compound; symmetry; case; theory; result
A15 Nb3Sn; Pm-3n; (211) surface; r2SCAN+rVV10; E_vac − EF 4.05 eV
Lu₈CuGe₃O₂₀; P1; -; HSE06; calculated Eg^dir 1.85 eV
Sc₃Rh₅B₂; P4/mbm; -; r2SCAN; "density 8.08 g/cm^3; decomposition energy (negative if stable) -53 meV per atom; E_coh per atom 6.11 eV atom⁻¹; total density of states (TDOS) at EF 0.36 per eV per atom"
ordered Hf₀.₅Zr₀.₅; P4/mmm; -; r2SCAN; "shear modulus of elasticity 41 GPa; elastic modulus (E) 107 GPa"
BeIn₂Te₄; I-4; -; HSE06; calculated energy band gap 1.73 eV
ordered Hg₀.₈Zn₀.₂Se; R3m; -; NEVPT2; "Co(II) ⁴T1(F) d–d band energy 0.637 eV; E(⁴T_1(P)) of Co²⁺ 2.25 eV"
sulvanite-type Cu₃TaSe₄; P-43m; -; r2SCAN+rVV10; "density 6.45 g/cm^3; E_coh per atom 4.51 eV atom⁻¹"
Hf₂ZrAl; P6₃/mmc; -; r2SCAN; "shear modulus of elasticity 51 GPa; elastic modulus (E) 130 GPa"